Simulation summary

stannite Cu₂CdGeSe₄, (100) face, d_slab = 5.7 Å by DFT (PBEsol) → surface energy σ 0.66 J/m2
Sr₂SeBr₂, Cl_Br defect in a sheet, 1 in every 14 substituted by r2SCAN+D3(BJ) → energy of substitution -0.40 eV
Sc₄Pt₂PdAg (space group #166) by r2SCAN+D3(BJ)-ATM → electronic DOS in a window of about ±0.4 eV centered on the Fermi energy 0.634 states/eV per atom
Ag₇PdAl (space group #44) by MGGAC → electronic DOS in a window of about ±0.4 eV centered on the Fermi energy 0.274 states/eV per atom
Fe₂CoPt₂Ni (space group #99), (110) face, d_slab = 5.6 Å by HSE06 hybrid DFT → magnetic moment per atom 1.71 Bohr magnetons per atom
Ba2ScPd4Sb3 (space group P-4m2), Bi substituting for Sb (5-fold site), 6.67% Bi by DFT-LDA → electronic DOS in a window of about ±0.4 eV centered on the Fermi energy 0.563 states/eV per atom
HgZn₄Te₅ (space group #119), Vac_Zn⁰ defect (site 1 of 2), cell size N_atoms = 30 by DFT (PBEsol) (remark: doubtful) → net spin magnetic moment per cell 0.304 μ_B, largest local magnetic moment (spin contribution) 0.027 μ_B
BeHgZnTe₃ (space group #44), (010) face, d_slab = 8.5 Å by HSE06 hybrid DFT → calculated direct gap E_g,dir 1.983 eV
TaPd₉Sb₂ (space group #123) by DFT-LDA (remark: doubtful: it includes the strain energy of another functional's geometry) → E_f -0.39 eV atom⁻¹
NiCN2 (space group Cmcm), O substituting for N, 1 in 16 by r2SCAN meta-GGA (remark: doubtful) → net spin magnetic moment per cell 0.038 μ_B, largest local magnetic moment (spin contribution) 1.513 μ_B
Ir2Cu3Al3 (space group P3m1), (11-20) surface, 10.4 Å film by r2SCAN meta-GGA → electronic DOS in a window of about ±0.2 eV centered on the Fermi energy 0.401 states/eV per atom
Y3Fe2Co6Ni (space group C2/m), neutral Y-on-Co antisite, 36-atom cell, from the pure elements by DFT (PBEsol) (remark: doubtful: it relaxed to a cell whose proportions differ from the given one's by over 8%) → energy of formation 1.97 eV